DFT results

At the r2SCAN level, monoclinic Ru2Sm3Ge4 (C2/m, no. 12) shows a shear modulus of elasticity of 53 GPa and an E-modulus of 136 GPa.